Calculations on USn$_{3}$ [P4/mmm] ((110)-plane biaxial strain: +4.5%) with PBEsol+SOC yield a density of states within about 0.4 eV of the Fermi energy of 1.449 states/eV per atom, a largest atomic spin magnetic moment of 1.598 μB and a largest magnitude of the atomic orbital moment μ$_{L}$ of 2.275 μB. With vdW-DF-C09, we obtain for PtNi$_{8}$ [I4/mmm] (nonmagnetic calculation) a density of states within about 0.4 eV of the Fermi energy of 2.268 states/eV per atom.